Compound & Case & Functional & Remark & Result \\
\hline
one Sc atom on defect-free freestanding single-layer 1T-PtS2 & at the transition state for passing through & r2SCAN+rVV10 & - & out-of-plane distance from the center plane of the sheet 0.40 Å; QTAIM charge of Sc 1.74 e; atomic moment of scandium by Hirshfeld analysis 0.00 Bohr magnetons; total magnetic moment 1 Bohr magnetons; nearest-neighbor Sc–S distance 2.39 Å; nearest-neighbor Sc–Pt distance 2.46 Å \\
isolated Na atom on suspended defect-free single-layer h-BN, strained 6% biaxially in tension & at the transition state for passing through & r2SCAN+rVV10 & - & out-of-plane distance from the center plane of the sheet 0.13 Å; QTAIM charge of Na 0.82 e; atomic moment of sodium by Hirshfeld analysis 0.11 Bohr magnetons; total magnetic moment 1 Bohr magnetons; nearest-neighbor Na–N distance 2.04 Å; nearest-neighbor Na–B distance 2.19 Å \\
single Cr atom on free-standing ML 1H-TaS2 with one empty S column & where it lands & rev-vdW-DF2 & the same calculation in r2SCAN+rVV10 missed its lab check & out-of-plane distance from the center plane of the sheet 2.07 Å \\
one Re atom on free-standing monolayer 1H-MoS2 with a 21.8° tilt boundary of pentagons and heptagons, with S-S bonds & where it lands & r2SCAN+rVV10 & this method missed its lab check & out-of-plane distance from the center plane of the sheet 0.00 Å \\